{"compound": "Cr3Si-type Nb3Os", "method": "r2SCAN meta-GGA", "root-mean-square Fermi velocity [10⁵ m/s]": 4.74, "plasma frequency along a [eV]": 4.84, "plasma frequency along b [eV]": 4.84, "plasma frequency along c [eV]": 4.84}
{"compound": "CaAu4Al2 intermetallic", "space_group": "I4/mmm, no. 139", "method": "r2SCAN meta-GGA", "root-mean-square Fermi velocity [10⁵ m/s]": 8.86, "plasma frequency along a [eV]": 5.94, "plasma frequency along b [eV]": 5.94, "plasma frequency along c [eV]": 4.97}
{"compound": "RuRh4", "space_group": "R-3m", "method": "r2SCAN meta-GGA", "root-mean-square Fermi velocity [10⁵ m/s]": 5.65, "plasma frequency along a [eV]": 9.12, "plasma frequency along b [eV]": 9.12, "plasma frequency along c [eV]": 6.95}
{"compound": "D019 YAl3", "space_group": "P63/mmc", "method": "r2SCAN meta-GGA", "root-mean-square Fermi velocity [10⁵ m/s]": 6.74, "plasma frequency along a [eV]": 3.54, "plasma frequency along b [eV]": 3.54, "plasma frequency along c [eV]": 5.78}
{"compound": "Y5SbSe4", "space_group": "Immm, no. 71", "method": "r2SCAN meta-GGA", "root-mean-square Fermi velocity [10⁵ m/s]": 7.21, "plasma frequency along a [eV]": 5.01, "plasma frequency along b [eV]": 5.59, "plasma frequency along c [eV]": 4.37}
{"compound": "ScCrMn intermetallic", "space_group": "Amm2, no. 38", "method": "r2SCAN meta-GGA", "root-mean-square Fermi velocity [10⁵ m/s]": 0.99, "plasma frequency along a [eV]": 1.01, "plasma frequency along b [eV]": 1.01, "plasma frequency along c [eV]": 1.11}
{"compound": "molybdenum borosilicide T2 phase", "method": "r2SCAN meta-GGA", "root-mean-square Fermi velocity [10⁵ m/s]": 4.33, "plasma frequency along a [eV]": 4.51, "plasma frequency along b [eV]": 4.51, "plasma frequency along c [eV]": 4.96}
{"compound": "Mg2PdIn", "space_group": "F-43m", "method": "r2SCAN meta-GGA", "root-mean-square Fermi velocity [10⁵ m/s]": 11.98}